First-principles data

CH3CH(CH3)OH on EtCp-precovered Rh(111) (1.9 EtCp/nm²), periodic surface cell of 1.57 square nanometres
functional: RPBE//rev-vdW-DF2
remark: the same calculation in rev-vdW-DF2 missed its lab check on clean surfaces
adsorption energy (negative if bound): 0.06 eV

CH3CH2I adsorbed on (111)-oriented iridium after prior adsorption of 1.9 C₅H₅ groups per nm², periodic surface cell of 1.61 square nanometres
functional: RPBE//rev-vdW-DF2
remark: the same calculation in rev-vdW-DF2 missed its lab check on clean surfaces; the layer has a lower arrangement that the search missed
adsorption energy (negative if bound): 0.17 eV

Si2Cl6 adsorbed on Br-precovered (5.2 nm⁻²) Si-terminated NbSi2(10-12), periodic surface cell of 1.53 square nanometres
functional: optB88-vdW//rev-vdW-DF2
remark: the same calculation in rev-vdW-DF2 missed its lab check on clean surfaces; the surface itself rearranges
adsorption energy (negative if bound): -0.74 eV
change in adsorption energy from the clean surface (positive if weaker): -0.07 eV

chd adsorbed on Mo(110) precovered with 2.3 (Cp) per nm², 1.75 nm² cell, chd: 1,3-cyclohexadiene
functional: r²SCAN+rVV10//rev-vdW-DF2
remark: the same calculation in rev-vdW-DF2 missed its lab check on clean surfaces
adsorption energy (negative if bound): -2.49 eV